PBEsol + Boltzmann transport run on D022 Al3V(112) with a flat, clean surface, (1×1) surface cell (remark: the same calculation in r2SCAN missed its lab check on pure metals) finished: diffuseness 1 - p of electron scattering (share of drift momentum lost, 0 if specular) = 0.670, added resistivity times thickness per surface of a thick film (averaged over current directions) = 93.84 μΩ cm nm, added resistivity times thickness per surface of a thick film (current along [11-1]) = 120.49 μΩ cm nm, added resistivity times thickness per surface of a thick film (current along [1-10]) = 67.52 μΩ cm nm, diffuseness 1 - p of electron scattering (share of drift momentum lost, 0 if specular) (before relaxation) = 0.646, added resistivity times thickness per surface of a thick film (if it were fully diffuse) = 140.10 μΩ cm nm
ωB97X-D3(BJ) run on the gas-phase ligand exchange AlH(CH3)2 + AlH3 → AlH2(CH3) + AlH2(CH3) finished: Al-H distance (new bond in the product) = 1.59 Å, Al-H Mayer bond order (new bond in the product) = 0.95, Al-C distance (new bond in the product) = 1.95 Å, Al-C Mayer bond order (new bond in the product) = 1.07, Hirshfeld charge on the Al in the product = 0.52 e
r2SCAN run on amorphous mixed oxide of indium, gallium and zinc in the atomic proportions 1:2:1, O atom (bonded to 1 In and 3 Ga at 1.84 to 2.39 Å), defect-free quenched configuration #3 (remark: such values missed their lab check; a learned potential made the glass) finished: quadrupole coupling C_Q of ¹⁷O = 3.06 MHz, field-gradient asymmetry η = 0.77
rev-vdW-DF2 run on Ti(HN(CH3)2)(N(CH3)2)2(NH2)Cp adsorbed on N/Ti-terminated TiN(100) finished: net Bader charge on the adsorbate = -0.68 e, work function change on adsorption (one adsorbate per 1.34 nm²) = -0.51 eV, highest harmonic wavenumber of the adsorbate = 3410 cm-1
r2SCAN run on wurtzite GaN (P6₃mc, hexagonal) finished: lattice constant a = 3.189 Å, lattice constant c = 5.193 Å [measured: a = 3.189, c = 5.186 Å (wurtzite, single crystal, 5e+19 carriers per cm³, 298 K, platelets grown at high pressure, high free-electron concentration, X-ray diffraction)]
PBE0-D3(BJ)//ωB97X-D3(BJ) run on O⁺ fragment ion production via e⁻ + CrOF₂ → CrF₂ + O⁺ + 2e⁻ in the gas phase (remark: not checked against measurements) finished: thermochemical threshold energy at 0 K = 18.45 eV
HSE06 run on wurtzite BeO (P6₃mc, hexagonal), molybdenum at the beryllium position (remark: a charge may not be stable; a further charge may be stable; the carriers may be the host's own) finished: highest stable charge = 4 e
HSE06 run on N on O's site in amorphous In-Ga-Zn oxide (In:Ga:Zn = 5:1:6), at an O site originally bonded to Zn at 2.02 Å, Zn at 2.03 Å, In at 2.17 Å, In at 2.19 Å (remark: a learned potential made the glass; not checked against measurements, and a related check on crystals missed; one site in one model) finished: reaction energy of filling the O vacancy (negative if favourable) (from ½N2, charge 0 when empty and -1 when filled, Fermi level at the conduction band minimum) = 1.08 eV, reaction energy of filling the O vacancy (negative if favourable) (from ½N2, charge +2 when empty and -1 when filled, Fermi level at the conduction band minimum) = 1.61 eV
r2SCAN+rVV10 run on amorphous carbon-doped silicon oxide (SiCOH) with a methyl/Si molar ratio of two thirds (represented by Si₂₇C₁₈O₄₅H₅₄), reaction Si-CH3 + CH3OH → Si-OCH3 + CH4 of one molecule with one Si-CH3 bond, at one 1.84 Å bond picked for a low transition state and for a low product, with the attacked Si bonded to 3 O and 1 C, and the leaving C to 3 H and 1 Si at angles of 109°, 112° and 112° to the bond (remark: the glass is a bond-switching model) finished: calculated gap of the cell at Γ (before the molecule comes) = 6.23 eV, calculated gap of the cell at Γ (with the molecule beside it, before it reacts) = 4.86 eV, calculated gap of the cell at Γ (at the transition state) = 5.08 eV, calculated gap of the cell at Γ (in the product) = 5.82 eV
r2SCAN ΔSCF on r2SCAN+rVV10 geometries run on F/AlN(0001) at θ = 0.75 F per surface Al, surface Al atom (bonded to 3 N and 2 F; 1.7 Å below the surface's top heavy atom; one of 3 alike) (remark: its lab check passed, but had no case like this; the slab has an unscreened polarization field) finished: final-state (screening) part of the Al 2p3/2 shift (relative to the substrate's own line) = 0.28 eV
RPBE//rev-vdW-DF2 run on RuO(C₆H₆)* dissociation into RuO* and C₆H₆* on Ru(10-15) (remark: a bond is so stretched that an adsorbate may be little more than its pieces) finished: activation barrier from the adsorbed reactant = 0.32 eV
RPBE on rescaled r2SCAN geometries run on tetragonal As1 Nb1 (I4₁md, tetragonal), free-standing (001) nanofilm (thickness 1.18 nm), 8 atomic planes, different top and bottom terminations (top: Nb), ordered array of 8.3 H adatoms per nm² on the upper surface, at 300 K, current flow in the better-conducting in-plane ⟨100⟩ direction (remark: not checked against measurements; functionals differ widely on its moments) finished: ballistic conductance per width (Fermi level shifted by -0.2 eV) = 7.27 G₀/nm, ballistic conductance per width (Fermi level shifted by -0.1 eV) = 8.55 G₀/nm, ballistic conductance per width (Fermi level shifted by +0.1 eV) = 5.22 G₀/nm, ballistic conductance per width (Fermi level shifted by +0.2 eV) = 2.86 G₀/nm
HSE06 run on O vacancy with added N near the amorphous SiO₂/amorphous InGaZnO₄ interface, 0.3 Å into the a-SiO₂ from interface 1 (remark: one site in one model; includes a wider rearrangement of the stack; not checked against measurements) finished: binding energy (positive if bound) relative to a free N atom (charge +1 before and after) = 4.62 eV
LAK on r2SCAN geometries run on amorphous indium gallium oxide with an atomic In:Ga ratio of 1:1, In atom (bonded to 5 O at 2.06 to 2.30 Å), defect-free quenched configuration #2 (remark: such values missed their lab check, which had only other elements; a learned potential made the glass) finished: quadrupole coupling C_Q of ¹¹⁵In = -305 MHz
HSE06-D3(BJ)//r2SCAN+rVV10 run on non-crystalline Al₂O₃ with 7.2 surface OH groups per square nanometer, reaction O-H* + Ti(NMe2)4 → O-Ti(NMe2)3* + HNMe2 (Ti(NMe2)4 = tetrakis(dimethylamido)titanium), 1.11 nm² surface unit cell (remark: not checked against measurements; one patch of a glass that a learned potential made; other bonds change too; the gaseous product is hardly bound there; the slab has a lower form) finished: reaction energy (from the separated reactants to the adsorbed products) = -1.47 eV
LAK on r2SCAN geometries run on amorphous InGaZnO4 (cooled at 3 K/ps), Zn atom (bonded to 4 O; 2.96 Å from the defect) at an O vacancy holding one H (charge +1; as H on metal; the missing O was bonded to 3 Ga; nearest metals Ga at 1.6 Å, Ga at 2.1 Å, Ga at 2.7 Å, Ga at 2.8 Å and In at 3.3 Å) (remark: such values missed their lab check; a learned potential made the glass; includes a lasting rearrangement of the glass) finished: quadrupole coupling C_Q of ⁶⁷Zn = 14.0 MHz
B3LYP-D4/C-PCM run on second transition state in the aqueous cleavage of the Ge-O bond of Ge(OH)3-OH by F⁻, 3 further explicit waters, etchant at 1 mol/L, associative path; at this point: 2 H transfers finished: Ge-O distance (bond to the leaving group) = 1.987 Å, magnitude of the imaginary frequency = 918 cm-1
RPBE on rescaled PBEsol geometries run on cubic Al1 Ni1 (Pm-3m, cubic), (2 2 -1) face, miscut from (110), not reconstructed, second most favorable edge in PBEsol at the middle of the chemical potential range, most undercoordinated atom Ni with 7 neighbors, 0.5 Al atoms per period short of the bulk-plus-terrace count (remark: not checked against measurements) finished: surface energy (chemical potentials midway between the pure elements' limits) = 1.8 J/m²
r2SCAN-D4/SMD//B3LYP-D4 run on aqueous cleavage of the Si-H bond of Si(OSiH3)3-H (a cluster model of silicon's native oxide) by water (helped by H3PO4), 3 additional explicit water molecules, 1 M etchant, associative mechanism (remark: this method missed its lab check) finished: Gibbs energy of the reactant complex relative to the separated reactants (25 °C) = 31.8 kJ/mol, Gibbs energy of the intermediate relative to the separated reactants (adduct, 25 °C) = 78.2 kJ/mol, Gibbs energy of the second transition state relative to the separated reactants (Si-H breaks and 2 H transfers, 25 °C) = 90.3 kJ/mol, Gibbs energy of the product complex relative to the separated reactants (25 °C) = -63.8 kJ/mol
CCSD(T)//ωB97X-D3(BJ) run on the gas-phase dissociative electron attachment e⁻ + InHFCl → InHF⁻ + Cl (remark: not checked against measurements) finished: thermochemical threshold energy at 0 K = 1.88 eV
r2SCAN run on amorphous indium zinc oxide with an atomic In:Zn ratio of 1:3, O atom (bonded to 1 In and 3 Zn; 2.71 Å from the defect) at interstitial H (charge -1; as H on metal; nearest metals Zn at 1.6 Å, Zn at 1.7 Å, In at 2.7 Å, Zn at 2.7 Å and In at 2.8 Å) (remark: such values missed their lab check; a learned potential made the glass; usually not the lowest form at this charge) finished: quadrupole coupling C_Q of ¹⁷O = 2.50 MHz, field-gradient asymmetry η = 0.67
r2SCAN+rVV10 run on silicon-rich amorphous SiN:H containing 13 at.% hydrogen (modeled as Si₅₂N₅₆H₁₆), reaction Si-H + HF → Si-F + H2 of one molecule with one Si-H bond, at one 1.49 Å bond picked for a low transition state, with the attacked Si bonded to 1 H, 2 N and 1 Si, and the leaving H to 1 Si, in the product (remark: the glass is a bond-switching model) finished: distance from the attacked Si to the molecule's F = 1.62 Å
r2SCAN+rVV10 run on (Lu, Nb) co-doped monoclinic HfO₂ (P21/c) with 12.5% Lu and 12.5% Nb on the cation sites, zero stress, one Hf₂₄Lu₄Nb₄O₆₄ special quasirandom structure (SQS) finished: mean static permittivity (at fixed strain) = 18.9, lowest principal static permittivity (at fixed strain) = 15.2, middle principal static permittivity (at fixed strain) = 19.8, highest principal static permittivity (at fixed strain) = 21.7
LAK on r2SCAN geometries run on Fd-3m germanium host with thallium impurities at 3.12% occupancy of the Ge site (1.4×10²¹ cm⁻³), neutral dopants in a periodic supercell, undoped r2SCAN lattice parameters, without SOC, CBM taken at L (remark: the same calculation in HSE06 missed its lab check) finished: calculated change in the band gap (undoped host with as many holes in jellium) = 0.007 eV, rise of the absorption edge (undoped host with as many holes in jellium) = 0.881 eV, optical effective mass (undoped host with as many holes in jellium) = 0.329 m_e, unscreened plasma energy (undoped host with as many holes in jellium) = 2.39 eV
r2SCAN + SOC run on hexagonal Hf2 S1 (P6₃/mmc, hexagonal), DFT-r2SCAN optimised crystal structure finished: product ρλ of resistivity and mean free path (constant mean free path, along a) = 24.0 ×10⁻¹⁶ Ω m², product ρλ of resistivity and mean free path (constant mean free path, along c) = 26.1 ×10⁻¹⁶ Ω m², product ρλ of resistivity and mean free path (constant mean free path, from the conductivity's mean over directions) = 24.6 ×10⁻¹⁶ Ω m²
RPBE//rev-vdW-DF2 run on reaction Cu(CH3)* + H* → Cu* + CH4* on Al-terminated θ-CuAl2(001) (remark: the saddle is only one stage's, and another may be higher; a lower minimum lies just before the saddle; DFT didn't follow the whole path) finished: activation barrier from the separately adsorbed reactants = 0.77 eV
ωB97M-V//ωB97X-D3(BJ) run on the gas-phase ion-pair formation e⁻ + SnF3Br → SnF3⁺ + Br⁻ + e⁻ (remark: not checked against measurements) finished: thermochemical threshold energy at 0 K = 9.88 eV
PBE0-D3(BJ)//ωB97X-D3(BJ) run on the gas-phase dissociative ionization e⁻ + NiCp → Ni + Cp⁺ + 2 e⁻ (remark: not checked against measurements) finished: thermochemical threshold energy at 0 K = 10.94 eV
r2SCAN+rVV10//rev-vdW-DF2 run on surface decomposition of Al(C₂H₅)₂F* to Al(C₂H₅)₂* + F* on the Al termination of Al₃Ti(110) (remark: the same calculation in rev-vdW-DF2 missed its lab check) finished: activation barrier from the adsorbed reactant = 0.59 eV, energy of the transition state relative to the gas-phase reactant = -0.95 eV
DD-PBE0 on HSE06 geometries run on zircon-type HfSiO₄, silicon vacancy, charge +1, spin 3/2, about Cs symmetry, nucleus: Si with 5 O at 1.65 to 1.78 Å, part of the defect, 3.28 Å from the atom with the most spin (remark: this charge is never the stable one; a lower, rearranged state exists; the state is in doubt; the ground state is unsure; the isotropic part lacks core polarization) finished: isotropic ²⁹Si hyperfine coupling a = 8.91 MHz, axial ²⁹Si hyperfine coupling b (A∥ = a + 2b) = -0.17 MHz
PBEsol on HSE06 geometries run on beta-Si3N4 (P63/m), Sb on N's site, charge +1, spin 1/2, on the N site with 3 Si at a mean 1.74 Å, about Cs symmetry, nucleus: N with 3 Si at 1.75 to 1.76 Å, 2.69 Å from the atom with the most spin, mean of 2 alike (remark: this charge is never the stable one) finished: isotropic ¹⁴N hyperfine coupling a = 20.4 MHz, axial ¹⁴N hyperfine coupling b (A∥ = a + 2b) = 6.01 MHz, quadrupole coupling eQVzz/h of ¹⁴N = -1.87 MHz, net spin on the atom (in its Voronoi cell) = 0.121 electrons
PBEsol + defect scattering theory run on tetragonal Al3 Nb1 (I4/mmm, tetragonal), aluminum self-interstitial, Al3Ti-type structure (remark: not checked against measurements; only the initial slope, as a whole at.% may add far less; may not be converged with the cell's size; a host atom left its site as it relaxed) finished: residual resistivity in the dilute limit (averaged over directions) = 80.1 μΩ cm per at.%